Q: What does r2SCAN ΔSCF on r2SCAN+rVV10 geometries give for an O atom (bonded to H and C, and to Ga of the surface; donating an H bond to O) of intact adsorbed MeOH on non-crystalline InGaZnO4 carrying 6.9 OH per nm² of surface (coverage = 0.86/nm2) (remark: its lab check passed, but had no case like this; one small patch, and a learned potential made the glass; the surface is metastable, as it has a lower form; at best metastable, as a reacted form is lower)?
A: The core-level O 1s binding energy (from the vacuum level of the adsorbate-free surface, calibrated to one measured line) is 538.23 eV, the core-level O 1s binding-energy shift (relative to the substrate's own line) is 3.68 eV, the initial-state part of the O 1s shift (relative to the substrate's own line) is 1.90 eV and the final-state (screening) part of the O 1s shift (relative to the substrate's own line) is 1.78 eV.

Q: What does r2SCAN ΔSCF on r2SCAN+rVV10 geometries give for an O atom (bonded to C, and to Al of the surface) of intact adsorbed CoCp(CO)2 on amorphous Al2O3 with 7.2 F per nm² (coverage 0.90 per nm²) (remark: its lab check passed, but had no case like this; one small patch, and a learned potential made the glass; the surface is metastable, as it has a lower form; a bond of the surface opens)?
A: The core-level O 1s binding energy (from the vacuum level of the adsorbate-free surface, calibrated to one measured line) is 540.11 eV, the core-level O 1s binding-energy shift (relative to the substrate's own line) is 2.39 eV, the initial-state part of the O 1s shift (relative to the substrate's own line) is 2.43 eV and the final-state (screening) part of the O 1s shift (relative to the substrate's own line) is -0.04 eV.

Task: estimate the r2SCAN ΔSCF on r2SCAN+rVV10 geometries result for an O atom (bonded to C, and to Si of the surface) of intact adsorbed CF3COOH on clean NiSi(010) (Pnma setting, b the shortest axis) (coverage = 0.89/nm2) (remark: its lab check passed, but had no case like this; the thin slab distorts; the surface is metastable, as it has a lower form; at best metastable, as a reacted form is lower).
Answer: core-level O 1s binding energy (from the Fermi level, calibrated to one measured line) 531.90 eV

Q: What does HSE06 ΔSCF on r2SCAN+rVV10 geometries give for an O atom (in C6H15O3Si; bonded to C and Si; one of 2 alike) of reacted Si(OEt)4 (split into C6H15O3Si (on Si) and C2H5O (on Si)) on pristine p(2×2)-reconstructed Si(100) with buckled dimers (coverage = 0.85/nm2) (remark: its lab check passed, but had no case like this; other products may be lower)?
A: The core-level O 1s binding energy (from the vacuum level of the adsorbate-free surface, calibrated to one measured line) is 537.79 eV.

Q: What does PBEsol ΔSCF on r2SCAN+rVV10 geometries give for an O atom (in C3H10HfNO2; bonded to H and Hf; accepting an H bond from O; one of 2 alike) of the adsorbed product of the step O-Hf(NEtMe)2(OH)* + H2O → O-Hf(NEtMe)(OH)2* + HNEtMe (earlier: Hf(NEtMe)4 binds at O-H and loses NEtMe as HNEtMe, then H2O replaces the grafted group's NEtMe with OH, releasing HNEtMe) on α-cristobalite SiO2(101) with 4.9 single silanols per nm² (coverage 0.61 per nm²) (remark: its lab check passed, but had no case like this; the product may have lower forms)?
A: The core-level O 1s binding energy (from the vacuum level of the adsorbate-free surface, calibrated to one measured line) is 537.68 eV and the core-level O 1s binding-energy shift (relative to the substrate's own line) is -0.26 eV.

Task: estimate the RPBE ΔSCF on r2SCAN+rVV10 geometries result for an O atom (bonded to H and C, and to 2 Mo of the surface) of intact adsorbed iPrOH on (110) surface of molybdenum with a 2×1 superstructure of oxygen in threefold hollows at half-monolayer coverage (coverage = 0.89/nm2).
Answer: core-level O 1s binding energy (from the Fermi level, calibrated to one measured line) 533.58 eV

Task: estimate the HSE06 ΔSCF on r2SCAN+rVV10 geometries result for a surface O atom (bonded to H and Zr, and to Zr of the adsorbate; 0.2 Å above the adsorbate-free surface's top heavy atom) beside the adsorbed product of the step (O)2Zr(NMe2)2* + H2O → (O)2Zr(NMe2)(OH)* + HNMe2 (earlier: Zr(NMe2)4 binds at O-H and loses NMe2 as HNMe2, then the grafted group loses NMe2 as HNMe2 to another O-H) on hydroxyl-covered monoclinic ZrO2(-111) with a bridging OH density of 4.5 × 10¹⁴ cm⁻² (coverage = 0.75/nm2) (remark: its lab check passed, but had no case like this; the product may have lower forms).
Answer: core-level O 1s binding energy (from the vacuum level of the adsorbate-free surface, calibrated to one measured line) 536.12 eV and core-level O 1s binding-energy shift (relative to the substrate's own line) 1.49 eV

Task: estimate the PBEsol ΔSCF on r2SCAN+rVV10 geometries result for a surface O atom (bonded to 2 H and Hf; donating an H bond to O; 0.1 Å above the adsorbate-free surface's top heavy atom) beside intact adsorbed HfBr4 on hydroxylated monoclinic HfO2(-111), with 2.3 terminal OH and 2.3 bridging OH per nm² (coverage 0.76 per nm²) (remark: its lab check passed, but had no case like this; at best metastable, as a reacted form is lower; a bond of the surface opens).
Answer: core-level O 1s binding energy (from the vacuum level of the adsorbate-free surface, calibrated to one measured line) 538.72 eV and core-level O 1s binding-energy shift (relative to the substrate's own line) 3.37 eV